First-principles data

[DFT-r2SCAN] LaBN2 (space group R-3c, No. 167): ΔEf = -1.55 eV atom⁻¹
[DFT-r2SCAN] Pd3Y2Gd (space group P4/mmm, No. 123): ΔEf = -0.86 eV atom⁻¹
[DFT-r2SCAN] Zn2P2O7 (space group Pmn2_1, No. 31): ΔEf = -2.15 eV atom⁻¹; vs experiment: Zn2P2O7 (C2/c): formation enthalpy -600 kcal/mol (single crystal, 298.15 K)
[rev-vdW-DF2] SnBr2F2 (space group I4/mmm, No. 139): ΔEf = -1.55 eV atom⁻¹
[DFT-r2SCAN] GaAcGe (space group P-6m2, No. 187): ΔEf = -0.76 eV atom⁻¹
[r2SCAN+rVV10] Rh3La2BaSi3 (space group Pmmn, No. 59): ΔEf = -0.91 eV atom⁻¹
[DFT-r2SCAN] GaCuLa2Si (space group Imm2, No. 44): ΔEf = -0.52 eV atom⁻¹
[DFT-r2SCAN] Lu2Gd2Ba3O9 (space group R3, No. 146): ΔEf = -3.44 eV atom⁻¹